Simulation summary

When the (111) surface of cubic IrAl3 [No. 221] (8.9 Å slab) is calculated with DFT-PBEsol, the work function Φ is 4.48 eV.

When CaBi2 [Cmcm] is calculated with DFT (LDA), the average DOS within approximately ±0.2 eV of the Fermi level is 0.383 states/eV per atom.

When cubic PtCu3 [No. 221] is calculated with DFT-PBE (remark: doubtful), the mean Fermi speed is 5.198 10⁵ m/s.

When the neutral V_Si defect (site 2 of 2) in trigonal Si6Sn3GeC2 [No. 143] (periodic cell with 36 atoms) is calculated with DFT-PBEsol, the maximum change in position of a host atom is 0.431 Å.